## WSn3Te8 [P-6m2]
rVV10 results
N(E) within ~0.4 eV of EF: 0.590 states/eV per atom

## IrMn [P4/mmm]
DFT-LDA results
N(E) within ~0.4 eV of EF: 1.019 states/eV per atom
maximum site-projected spin moment: 1.414 μ_B